{"formula": "trigonal W2VS5Te", "sg": "P3m1, No. 156", "case": "using the W2ZrS5Te cell parameters", "xc": "HSE06+D3(BJ)", "calculated band gap [eV]": 0.00}
{"formula": "orthorhombic Pb3ZrTiRuO9", "sg": "Amm2, No. 38", "xc": "r²SCAN", "cell volume per atom [Å³/atom]": 13.2}
{"formula": "Ti3NbC2N2", "sg": "R-3m", "xc": "PET-OMAD-S (machine-learned potential)", "formation energy per atom [eV per atom]": -1.40}
{"formula": "tetragonal Ca3AsBrCl2", "sg": "P4/mmm, No. 123", "case": "using the Ca3PBrCl2 cell parameters", "xc": "BEEF-vdW", "incompressibility [GPa]": 41}
{"formula": "monoclinic CuZnGaSe3", "sg": "Cm, No. 8", "case": "ordered Cm structure with 57% unlike-atom pairs", "xc": "BEEF-vdW", "remark": "doubtful: it includes the strain energy of another functional's geometry", "formation energy per atom [eV per atom]": -0.51}
{"formula": "rhombohedral Pt3Au2Ga2", "sg": "R-3m, No. 166", "xc": "r²SCAN", "calculated band gap [eV]": 0.00}
{"formula": "tetragonal LiCuHgSnTe4", "sg": "I-4, No. 82", "xc": "SevenNet-0 (machine-learned potential)", "incompressibility [GPa]": 31}
{"formula": "tetragonal germanium tetraiodide", "sg": "I-42m, No. 121", "xc": "HSE06+D3", "calculated smallest direct gap [eV]": 3.032}
{"formula": "tetragonal NaBeSb", "sg": "P4/nmm, No. 129", "xc": "HSE", "calculated band gap [eV]": 1.02}
{"formula": "hexagonal BaNi2Ge", "sg": "P63/mmc, No. 194", "xc": "r²SCAN", "a-axis lattice constant [Å]": 4.133, "cell length c [Å]": 11.09, "theoretical density [g/cm^3]": 6.627, "average nearest-neighbor distance ⟨dNN⟩ [Å]": 2.578}
{"formula": "trigonal ScGeIO6", "sg": "P312, No. 149", "xc": "MACE-MPA-0 (machine-learned potential)", "remark": "without LO-TO splitting", "highest optical phonon frequency at Γ [1/cm]": 601}
{"formula": "rhombohedral As10Te3", "sg": "R-3m, No. 166", "xc": "r²SCAN+D3(BJ)", "formation energy per atom [eV per atom]": 0.04}